## CuCd2AlTe4 (I-42m)
GAM results
calculated E_gap: 0.66 eV

## Cd3SnPb2As3Sb3 (Cm)
hybrid DFT (HSE06) results
calculated E_gap: 0.00 eV

## BeIn5O8 (F-43m)
hybrid DFT (HSE06) results
calculated E_gap: 0.00 eV

## TaNbO5 (Pm), 10 GPa
HSE06@PBE results
calculated E_gap: 4.48 eV

## Hg5S3Se2 (Cm), +1.6% strain applied along the [010] axis
mBJ results
calculated E_gap: 0.36 eV

## VPdPt (Pmmm)
hybrid DFT (HSE06) results
calculated E_gap: 0.00 eV

## Na5H4F (R-3m), biaxially strained by -1% in the (0001) plane
hybrid DFT (HSE06) results
calculated E_gap: 4.74 eV

## TiVO3 (Pm-3m)
DFT (r2SCAN) results
remark: not the ground state
calculated E_gap: 0.00 eV

## PdAu2In2 (P-3m1)
HSE03 results
calculated E_gap: 0.00 eV

## RbYO2 (R-3m)
WC results
calculated E_gap: 3.61 eV

## Ag2SnGeTe4 (Fmm2)
DFT-PBEsol results
calculated E_gap: 0.00 eV

## 9R-ZnS (R3m)
hybrid DFT (HSE06) results
calculated E_gap: 3.36 eV
experimental value: ZnS (sphalerite, F-43m): band gap 3.6 eV (at Γ)

## Hf6Co4Cu5Au (Amm2), uniaxially strained by -2.4% along [001], zero transverse strain
hybrid DFT (HSE06) results
calculated E_gap: 0.00 eV

## PdPtSi2 (P4mm), -0.5% strain applied along the [100] axis
hybrid DFT (HSE06) results
calculated E_gap: 0.00 eV

## Ti3Nb3Pb2 (R32)
PBEsol+SOC results
calculated E_gap: 0.00 eV

## TaNiGa (Cmcm), -1% biaxial strain in the (010) plane
hybrid DFT (HSE06) results
calculated E_gap: 0.00 eV

## YSc2GaN4 (P1), Cm chemical order, 46% hetero-pairs
hybrid DFT (HSE06) results
calculated E_gap: 1.73 eV

## Ga5As2Sb3 (I-4m2), +1.6% strain applied along the [110] axis
vdW-DF-cx results
calculated E_gap: 0.00 eV

## ScBr2I (C2/m)
HSE06+D3 results
calculated E_gap: 3.67 eV

## LiGaSTe (Cc)
EV93 results
calculated E_gap: 2.54 eV

## Sr3Fe3Si2NbO14 (P321), magnetic configuration: parallel
DFT-PBEsol results
remark: doubtful
calculated E_gap: 0.73 eV

## Ba2CN2H2 (P-3m1)
B1WC results
calculated E_gap: 3.97 eV

## Zr2Pt2Te3Se5 (Pm), +0.8% strain applied along the [010] axis
hybrid DFT (HSE06) results
calculated E_gap: 0.00 eV

## KBiHfTiO6 (F-43m)
DD-r2SCANH results
calculated E_gap: 2.63 eV

## BaLa2O4 (Cmcm), uniaxially strained by +1.5% along [100], zero transverse strain
GW (G₀W₀@r2SCAN) results
calculated E_gap: 3.95 eV

## SnPt3Se8 (P-3m1)
GFN1-xTB (tight binding) results
remark: doubtful: it relaxed to a cell whose proportions differ from the given one's by over 8%
calculated E_gap: 0.00 eV

## BaNiO3 (barium nickelate) (P63mc), biaxially strained by +2.25% in the (0001) plane
hybrid DFT (HSE06) results
calculated E_gap: 3.14 eV

## RhCo2Ni (Pmm2), +1.5% biaxial strain in the (001) plane
PBEsol+DMFT results
calculated E_gap: 0.00 eV

## SnSi7C2 (Cm), biaxially strained by +1.6% in the (001) plane
DFT (r2SCAN) results
calculated E_gap: 0.00 eV

## TmMg3 (Pm-3m), on the lattice of TmIn3
hybrid DFT (HSE06) results
calculated E_gap: 0.00 eV

## Kr (P63/mmc), at 1 GPa
DD-RSH-CAM results
calculated E_gap: 12.07 eV
experimental value: Kr (solid, Fm-3m) at ambient pressure: band gap 11.61 eV

## La2PdCdSb2O2 (P-4m2)
DFT (r2SCAN) results
calculated E_gap: 0.00 eV